First-principles data

CuGeTi (No. 186); WC; density of states within about 0.2 eV of the Fermi level 0.486 states/eV per atom
Co5MoTi6 (No. 65), (0 1 0) surface plane, 6.3 Å film; r²SCAN+rVV10 (remark: doubtful); density of states within about 0.2 eV of the Fermi level 0.663 states/eV per atom
C3Ta2Y2 (No. 12), (0 0 1) surface plane, 16.3 Å film; DFT-LDA; density of states within about 0.2 eV of the Fermi level 0.501 states/eV per atom
C2N3Nb2Ti3 (No. 139), (0 0 1) surface plane, 10.8 Å film; HSE12s; density of states within about 0.2 eV of the Fermi level 0.302 states/eV per atom